Calculated properties

GaAlNAs [P3m1] / WC / density of states within about 0.4 eV of the Fermi energy 0.146 states/eV per atom